Cl_O in a-InGaZnO₄, mean over sites / r2SCAN + transition-state theory (remark: a learned potential made the glass; not checked against measurements; a lower hop is often missed; one hop doesn't show how mobile it is) / log₁₀ of the minimum-barrier Cl site-to-site hop rate (per s), charge +1, at 100 °C: -9.2 / log₁₀ of the minimum-barrier Cl site-to-site hop rate (per s), charge +1, at 250 °C: -2.8 / log₁₀ of the minimum-barrier Cl site-to-site hop rate (per s), charge +1, at 400 °C: 0.8
niobium disilicide (NbSi₂) in P6₂22, no. 180, Ir in solid solution, rich limits set by the pure elements or spontaneous vacancies, ignoring other compounds / RPBE on r2SCAN geometries (remark: the same calculation in r2SCAN missed its lab check) / activation energy for Si-vacancy-mediated diffusion at equilibrium under Nb-rich conditions, referenced to the most stable site: 1.88 eV / equilibrium activation energy Q for diffusion via Si vacancies in the Si-rich limit, measured from its lowest-energy site: 4.32 eV
Ru(CH₃)(CO)₂(ads) → Ru(CH₃)(CO)(ads) + CO(ads) on Ru(0001) / harmonic transition-state theory on r2SCAN+rVV10//rev-vdW-DF2 (remark: the same calculation in rev-vdW-DF2 missed its lab check on barriers; a ligand is bound by another atom than usual) / decadic logarithm of the forward rate coefficient in s⁻¹ at 200 °C: 10.0 / decadic logarithm of the forward rate coefficient in s⁻¹ at 300 °C: 10.6 / decadic logarithm of the forward rate coefficient in s⁻¹ at 400 °C: 11.0
bare monoclinic HfO2(-111), ligand transfer O* + BBr3 → O-BBr2* + Br*, which hands Br to a top Hf atom (originally bonded to 6 O), 1.31 nm² cell / transition-state theory on RPBE//r2SCAN+rVV10 (remark: not checked against measurements; a higher saddle may lie on the way; the saddle covers only a later part of the step) / log10 of the rate constant (s⁻¹) from the adsorbed state at 150 °C: 9.6 / log10 of the rate constant (s⁻¹) from the adsorbed state at 250 °C: 10.2 / log10 of the rate constant (s⁻¹) from the adsorbed state at 350 °C: 10.6
BaTiO₃ (perovskite, 8 f.u. cell, 6 Nd in place of Ba, 6 Al in place of Ti), one quasi-random cell, stress-free, space group Ama2, pseudocubic axes a ≤ b ≤ c / r2SCAN+rVV10 (remark: not checked against measurements; includes local shifts around the defects) / average Ti polar off-centering along a: 0.000 Å / average polar displacement of Ti along b: 0.018 Å / average polar displacement of Ti along c: 0.018 Å / ionic polarisation using formal charges: 1.0 μC cm⁻²
molybdenum (110) (clean starting surface, added hydrogen coverage 3.6 nm⁻²), recoil ejection of H from the surface, kick along the outward normal to the H atom, which has 3 H-Mo bonds to the surface and is outermost, 0.84 nm² cell at 0 K / RPBE on r2SCAN geometries (remark: the same calculation in r2SCAN missed its lab check on differences between elements' cohesive energies) / frozen-geometry removal energy E_rem of neutral H: 2.93 eV
silicon-rich hydrogenated amorphous silicon nitride (SiN:H) with 13% H (modelled as Si52N56H16), one NH3 molecule, at one cell's bottleneck, in a ring of 8 Si and 7 N atoms, centred 1.47 Å from the nearest atom of the undisturbed glass, closest contact H to H 1.57 Å / PBE0-D3(BJ) on r2SCAN+rVV10 geometries (remark: not checked against measurements; the glass is a bond-switching model; for the intact gas, which may also react with the glass; one of the path's saddles is unconfirmed, so the barrier may be too low; a lower path may be missing) / E_a for permeation (highest transition state on the easiest route through the glass vs. the free gas): 2.90 eV / diffusion barrier (highest point on the lowest-barrier path through the glass, relative to the lowest-energy site): 3.55 eV
beta-Ga2O3 in C2/m, C on O's site next to S on O's site, charge +1, spin 1/2, on the O site with 3 Ga at a mean 1.91 Å and the O site with 3 Ga at a mean 1.91 Å, about C1 symmetry, nucleus: Ga with 3 O at 1.82 to 1.88 Å and 1 C at 1.94 Å, 1.94 Å from the atom with the most spin / HSE06 hybrid DFT (remark: this charge is never the stable one; the isotropic part lacks core polarization) / ⁶⁹Ga principal hyperfine coupling constant (smallest in magnitude): -32.7 MHz / ⁶⁹Ga A-tensor eigenvalue of intermediate magnitude: -52.6 MHz / largest-magnitude principal value of the ⁶⁹Ga hyperfine tensor: -55.2 MHz
short-circuited TiN(111)/ZrO₂(001)/TiN(111) capacitor with a polar Pca2_1 film and Ti-terminated electrodes, 8 cation planes thick, rock-salt TiN strained to fit the film, abrupt single-domain model, polarization counted from cubic fluorite, with 1/2 H added for each outermost cation at its top interface, at the top electrode / r2SCAN+rVV10 (remark: this method missed its lab check; a band edge is near the Fermi level in r2SCAN+rVV10, so carriers may spill into the film; electrons in the film probably pin an interface's barrier; includes any change in the interface's bonding) / change in the interfacial barrier E_C − E_F on ferroelectric switching (P away from minus toward the electrode): 0.07 eV
gas-phase dissociative electron attachment e⁻ + AlBr3(thf) → AlBr2(thf)⁻ + Br, thf: tetrahydrofuran / CCSD(T)//ωB97X-D3(BJ) (remark: not checked against measurements) / thermodynamic energy threshold E_thr at 0 K: 3.06 eV
Pb/Ir(100) (single adatom) / transition-state theory on RPBE with r2SCAN+rVV10's prefactor (remark: the same calculation in r2SCAN+rVV10 missed its lab check on barriers) / single-path hopping rate in the most favourable direction at 25 °C: 28000 s⁻¹ / single-path hopping rate in the most favourable direction at 100 °C: 980000 s⁻¹ / single-path hopping rate in the most favourable direction at 250 °C: 5.8e+07 s⁻¹ / single-path hopping rate in the most favourable direction at 400 °C: 5.5e+08 s⁻¹
gas-phase formation of HfCl₂I₂ and HCl from HfCl₃I and HI by protonolysis / transition-state theory with Eckart tunneling on PBE0-D3(BJ)//ωB97X-D3(BJ) (remark: the same calculation in ωB97M-V missed its lab check on rates) / log10 k at 100 °C (high-pressure limit, k in cm³ molecule⁻¹ s⁻¹): -16.9 / log10 k at 200 °C (high-pressure limit, k in cm³ molecule⁻¹ s⁻¹): -16.1 / log10 k at 300 °C (high-pressure limit, k in cm³ molecule⁻¹ s⁻¹): -15.5 / log10 k at 400 °C (high-pressure limit, k in cm³ molecule⁻¹ s⁻¹): -15.1
(2×1) Si₀.₅Ge₀.₅(100) with one hydrogen atom chemisorbed on each atom of the surface dimers, etch step F2(g) → F (on the site's neighbour Si) + F (on the site's own Si), with the surface's Si-Si (the named bond) parted (the first reaction of F2 near the Si-Si back bond of (*GeH)(*Si)2SiH), near the site: one Si that starts bonded to Si at 2.35, Si at 2.36, Si at 2.40 and Ge at 2.41 Å, 1.22 nm² cell / HSE06-D3(BJ)//r2SCAN+rVV10 (remark: not checked against measurements; one random arrangement of the alloy) / E_rxn (product minus isolated reactants): -6.82 eV
InGaZnO4 (R3m) with Hf on 4% of the In sites (4.9×10²⁰ cm⁻³), crystal with Ga and Zn in separate layers, periodic array of neutral dopants, at the undoped r2SCAN lattice, site symmetry 3m, no spin-orbit coupling / LAK on r2SCAN geometries (remark: not checked against measurements; another form is close in energy, and other methods may prefer it) / E_F relative to the CB edge (undoped host, rigid bands, equal number of added electrons): 0.762 eV / DOS(E_F) of the pristine host under equivalent rigid-band electron doping: 1.2e+21 per eV per cm³
the aqueous cleavage of the Si-C bond of Si(OH)-CH2 at a corner of the cage Si4(CH2)6, whose other corners bear H (a cluster model of SiC) by water, 3 further explicit waters, in pure water, dissociative path / LC-ωPBE-D3(BJ)/SMD//B3LYP-D4 (remark: this method missed its lab check) / Gibbs energy of activation at 25 °C taken as the largest increase from the reactants or any preceding minimum: 205.9 kJ/mol / log10(k_Eyring/s⁻¹) per bond at 25 °C in pure water: -23.3
amorphous GaZnO_x (Ga/Zn = 1/2), Ga atom (bonded to 4 O at 1.82 to 1.90 Å), defect-free, quenched sample 4 / r2SCAN with semicore states (remark: such values missed their lab check; a learned potential made the glass) / ⁷¹Ga quadrupole coupling C_Q (eQV_zz/h): 23.2 MHz
Al(CH3CH(CH2)CH3)(N(CH3)2) adsorbed on Al-terminated D023-ZrAl3(110) / rev-vdW-DF2 / internal C-N bond length of the adsorbate: 1.48 Å
unsupported (011) nanosheet comprising 8 cationic layers of antipolar Pbca-Hf₀.₅Zr₀.₅O₂, indexed on a 10.0 × 5.2 × 5.1 Å cell, Hf and Zr in alternate planes, with 6 H2O taken up on each face per 73 Å² cell / r2SCAN+rVV10 (remark: not checked against measurements; some molecules are loosely bound and turn easily; sensitive to the arrangement of H) / average net cation charge from Bader analysis in cation layer 7, counted from the termination with the higher vacuum level: 2.67 e / average net cation charge from Bader analysis in cation layer 8, counted from the termination with the higher vacuum level: 2.68 e
(101) surface of α-cristobalite SiO₂ with 4.9 Q³ silanols/nm², band of the O-H stretch of OH bonded to Hf and Si (one mode per cell) at the reacting site before the step Hf-O-H* + Zr(NMe2)4 → Hf-O-Zr(NMe2)3* + HNMe2 (earlier: HfCl4 binds at O-H and loses Cl as HCl, then H2O replaces the grafted group's Cl with OH, releasing HCl (three times)), 1.6 nm² cell / DFT (PBEsol) (remark: such values missed their lab check in r2SCAN+rVV10) / wave number (harmonic): 3541 cm^-1
amorphous mixed oxide of indium, gallium and zinc in the atomic proportions 3:2:1, O atom (bonded to 2 In, 1 Ga and 1 Zn; 3.15 Å from the defect) at interstitial H (charge -1; as H on metal; nearest metals In at 1.8 Å, In at 1.9 Å, Zn at 3.0 Å, In at 3.2 Å and Ga at 3.2 Å) / r2SCAN meta-GGA (remark: such values missed their lab check; a learned potential made the glass; usually not the lowest form at this charge; includes a lasting rearrangement of the glass) / C_Q (e²qQ/h) of ¹⁷O: -2.15 MHz / asymmetry η_Q of the quadrupole coupling tensor: 0.87
amorphous mixed oxide of indium, gallium and zinc in the atomic proportions 1:2:1, Ga atom (bonded to 4 O; 3.21 Å from the defect) at an O vacancy (charge +2; the missing O was bonded to 1 In, 1 Ga and 1 Zn; nearest metals Zn at 2.5 Å, In at 2.8 Å, Ga at 2.9 Å, Ga at 3.2 Å and Zn at 3.3 Å) / r2SCAN meta-GGA (remark: such values missed their lab check; a learned potential made the glass) / ⁷¹Ga quadrupole coupling C_Q (eQV_zz/h): 12.7 MHz / asymmetry η_Q of the quadrupole coupling tensor: 0.71
NH₄⁺-assisted Si–O cleavage by aqueous HF₂⁻ in the Si(OSiH₃)(OH)₂-OH model of SiO₂, 3 further explicit waters, etchant at 1 mol/L, its parts already together, associative path / LC-ωPBE-D3(BJ)/SMD//B3LYP-D4 (remark: this method missed its lab check; the vibrations don't confirm a saddle) / Gibbs energy ΔG of transition state 2 (transfer of hydrogen) relative to the infinitely separated reactants at 25 °C: 36.0 kJ/mol
H elimination from adsorbed Ta(CH₃)₃Cl₂ to adsorbed Ta(CH₂)(CH₃)₂Cl₂ on Al-terminated Al₃Ta(110) already carrying 17.2 H/nm², 1.4 nm² cell / harmonic transition-state theory on optB88-vdW//rev-vdW-DF2 (remark: the same calculation in rev-vdW-DF2 missed its lab check on clean surfaces' barriers; the surface itself rearranges; the layer rearranges into a higher form than its reference, and a lower one may exist; the search may have missed a lower arrangement of the layer; may include a further rebuilding of the surface; a lower path may have been missed; may be too fast, as any rise to the separated fragments isn't counted) / decadic logarithm of the forward rate coefficient in s⁻¹ at 200 °C: -2.8 / decadic logarithm of the forward rate coefficient in s⁻¹ at 300 °C: -0.3 / decadic logarithm of the forward rate coefficient in s⁻¹ at 400 °C: 1.4 / log10 of the unblocked reaction probability per gas-surface encounter at 300 °C (no blocking by the layer): -12.7
Si-terminated MnP-type RhSi(011) with one Si atom replaced by Ir at a depth of 1.4 Å, axes b < a < c / r2SCAN+rVV10 on rescaled rev-vdW-DF2 geometries (remark: the same calculation in rev-vdW-DF2 missed its lab check on pure metals) / E_sub (Ir replacing Si, solid Ir and Si as references): 3.34 eV / solute segregation energy (zero at the corresponding site 4.2 Å deep, negative where this site is more stable): -0.62 eV
Zn at the symmetric Σ5 (210)[001] tilt GB in W (bcc), substituting for W, 1.11 solute atoms per nm² / PBEsol+SOC + Landauer transport (remark: the same calculation in r2SCAN missed its lab check on pure metals' clean boundaries; may not be converged) / excess specific resistance relative to the clean boundary: 0.040 fΩ m² / area-specific resistance: 1.63 fΩ m² / R̄: 56.4 % / specific Landauer conductance (per unit area): 0.3454 ×10¹⁵ S/m²
fluorinated α-Al2O3(0001), with 10.2 F per nm², reaction Al(NMe2)* + F* + HNMe2(g) → Al(NMe2)2* + HF(g) at a top Al atom (originally bonded to 3 F and 3 O), in a rebuilt form of the surface, 1.37 nm² cell / HSE06-D3(BJ)//r2SCAN+rVV10 (remark: not checked against measurements; the surface has many rebuilt forms, and lower ones may exist) / reaction energy of ligand uptake: 0.10 eV
A-type lanthanum oxide, hafnium incorporated on the lanthanum sublattice adjacent to aluminum incorporated on the lanthanum sublattice (Hf_La–Al_La), charge +1, atom: O with 1 Al at 1.80 Å, 1 Hf at 2.12 Å and 2 La at 2.48 to 2.49 Å, 1.8 Å from the defect / r2SCAN ΔSCF (remark: such values missed their lab check) / O 1s BE shift referenced to the same crystallographic site in the pristine host: 0.92 eV / O 1s binding energy minus its site-averaged value in the defect-free lattice: 1.05 eV / initial-state O 1s binding-energy shift with respect to the corresponding site in the pristine crystal: 0.41 eV / screening contribution to the O 1s binding-energy shift with respect to the corresponding site in the pristine crystal: 0.51 eV
β-Si3N4(0001) with 6.0 NH2 and 6.0 NH per nm², gain peak (mostly the rock of NH2 bonded to N) in the infrared difference spectrum (after less before, reacting groups only, field normal to the surface, 20 cm-1 line width) of the step N-MoF5* + N2H4 → N-MoF4(NHNH2)* + HF (earlier: MoF6 binds at N-H and loses F as HF; one surface proton had also moved), 1.5 nm² cell / r2SCAN+rVV10 (remark: such values missed their lab check in r2SCAN+rVV10; the product may have lower forms) / wave number (harmonic): 1221 cm^-1
O diffusion along the coincidence interface of Ir(111) with N-terminated wurtzite AlN(000-1), matched at 4:3 surface cells, rotated by 30°, AlN strained by 1% and 1% / DFT (PBEsol) (remark: the same calculation in r2SCAN missed its lab check; an idealized interface; metastable, as the host can rebuild around the defect) / [1̄01] diffusion activation energy, migration plus any defect formation: 0.81 eV / [12̄1] diffusion activation energy, migration plus any defect formation: 0.81 eV / minimum activation energy over directions, referenced to bulk diffusion: -1.84 eV / E_a,gb(min) − E_a,bulk + ΔE_seg: -4.07 eV
4H-polytype SiC(0001) with an OH on every top-layer Si, reaction O-H* + SiH3(NiPr2) → O-SiH3* + HNiPr2 (first ligand exchange), 0.98 nm² cell / r2SCAN+rVV10 (remark: not checked against measurements; on the hexagonally stacked one of this polytype's two terraces) / adsorption energy before reaction, E(adsorbed) − E(separated): -0.52 eV / energy change on going from the separated reactants to the separated products: -0.60 eV
gaseous In(Me-amd), name: (N,N'-dimethylacetamidinato)indium / binary-encounter-Bethe (BEB) theory on G0W0 levels//ωB97X-D3(BJ) (remark: not checked against measurements) / σ_ion (total, electron impact, 8 eV): 0.146 Å² / σ_ion (total, electron impact, 10 eV): 1.07 Å² / σ_ion (total, electron impact, 12 eV): 2.19 Å² / σ_ion (total, electron impact, 15 eV): 4.32 Å² / σ_ion (total, electron impact, 20 eV): 8.65 Å² / σ_ion (total, electron impact, 30 eV): 14.8 Å²
MgZnO2 (Pmc21) with Nb on 3.12% of the Mg sites (6.6×10²⁰ cm⁻³), ordered alloy, periodic array of neutral dopants, at the undoped r2SCAN lattice, no spin-orbit coupling / TASK on r2SCAN geometries (remark: not checked against measurements) / root-mean-square matrix element for electron scattering by dopants, multiplied by the cell volume, at wavevector transfer 0.56 Å⁻¹ and 0.78 eV from the band edge: 96 eV Å³